Compound & Symmetry & Functional & Largest shear thickness coupling k2 [%] & Largest clamped film e31f [C/m²] & Largest harvesting figure [GPa] \\
\hline
YAsO3 & R3m & DFT (r2SCAN) & 9.8 & 0.52 & 4.1 \\
LaTeF & P-6m2 & DFT (r2SCAN) & 1.5 & 0.41 & 1.2 \\